Simulation summary

The C<sub>S</sub> defect (4-fold site) in Mo<sub>3</sub>S<sub>4</sub> in R-3, rhombohedral (site fraction 1/16) was studied in HSE06 hybrid DFT (remark: doubtful: it includes the strain energy of another functional's geometry), where its energy of substitution equals 3.1 eV. Within optB86b-vdW, the Hg<sub>Cd</sub> defect in CdNaSb in P4/nmm, tetragonal (site fraction 1/8) (remark: doubtful: it includes the strain energy of another functional's geometry) is found to have an energy of substitution of 0.4 eV.